reidite (ZrSiO₄), (001) slab, 5.2 Å thick film
functional: LDA
ionization energy: 7.71 eV

Sn₃PtSe₄S₄ in C2/m
functional: WC
remark: doubtful: it includes the strain energy of another functional's geometry
energy of mixing ΔE_mix (reference states: Sn₃PtS₈ and Sn₃PtSe₈, both in space group R3̄m): 2.534 meV per atom

SnGe₂ in P3̄m1, neutral Sn vacancy defect, 24-atom supercell, Ge-rich conditions
functional: SCAN
remark: doubtful: it includes the strain energy of another functional's geometry
formation energy: 2.75 eV

B₂CSe in R3m, free-standing 2D crystal, 2 ML
functional: LDA
remark: doubtful
electron affinity (EA): 3.58 eV